First-principles data

monoclinic AgGeAsSe3 (space group Cc) | r2SCAN | formation energy -0.17 eV/atom
monoclinic Na2LiMgB6C6 (space group Cm) | r2SCAN | formation energy -0.19 eV/atom
orthorhombic Th3PaC4 (space group Fmm2) | r2SCAN | density 10.86 g/cm³ | energy above competing phases 17 meV/atom | cohesive energy 7.28 eV/atom | states at Fermi level 0.45 per eV per atom
monoclinic Zr2V2C3(001) surface (space group C2/m) | r2SCAN | work function 3.95 eV